r2SCAN+rVV10 run on Cs3In2Br7 (I4/mmm) finished: wavelength (dip in reflectance) = 710 nm, reflectance (dip in reflectance) = 2 %
DFT (r2SCAN) run on Mg5InGa (P4/mmm) finished: wavelength (dip in reflectance) = 540 nm, reflectance (dip in reflectance) = 72 %
r2SCAN+rVV10 run on Ag3TeSe2 (P2_1/m) finished: wavelength (dip in reflectance) = 640 nm, reflectance (dip in reflectance) = 28 %
DFT (r2SCAN) run on Mg2Cu2Al (Immm) finished: wavelength (dip in reflectance) = 570 nm, reflectance (dip in reflectance) = 58 %
DFT (r2SCAN) run on tetragonal Heusler Rh2FeSn finished: wavelength (dip in reflectance) = 720 nm, reflectance (dip in reflectance) = 49 %
DFT (r2SCAN) run on Mg3In2Sn (Cmmm) finished: wavelength (dip in reflectance) = 610 nm, reflectance (dip in reflectance) = 64 %
DFT (r2SCAN) run on LaNiSb (I41md) finished: wavelength (dip in reflectance) = 460 nm, reflectance (dip in reflectance) = 34 %
DFT (r2SCAN) run on half-Heusler MgCuBi (F-43m) finished: wavelength (dip in reflectance) = 620 nm, reflectance (dip in reflectance) = 44 %
DFT (r2SCAN) run on Li8Zn2Ge3 (R-3c) finished: wavelength (dip in reflectance) = 420 nm, reflectance (dip in reflectance) = 48 %
DFT (r2SCAN) run on Y2RuSi (P21/m) finished: wavelength (dip in reflectance) = 550 nm, reflectance (dip in reflectance) = 51 %
DFT (r2SCAN) run on Ba4Ag2N (I4/mmm) finished: wavelength (dip in reflectance) = 530 nm, reflectance (dip in reflectance) = 26 %
DFT (r2SCAN) run on Hf5N4 (I4/m) finished: wavelength (dip in reflectance) = 700 nm, reflectance (dip in reflectance) = 57 %
DFT (r2SCAN) run on YbBe2H6 (P-1) finished: wavelength (dip in reflectance) = 470 nm, reflectance (dip in reflectance) = 10 %
DFT (r2SCAN) run on Sc3AuAl3Si2 (P-62m) finished: wavelength (dip in reflectance) = 390 nm, reflectance (dip in reflectance) = 45 %
DFT (r2SCAN) run on V11Pt (Immm) finished: wavelength (dip in reflectance) = 430 nm, reflectance (dip in reflectance) = 53 %
r2SCAN+rVV10 run on Sr2Pd2Bi (Immm) finished: wavelength (dip in reflectance) = 390 nm, reflectance (dip in reflectance) = 36 %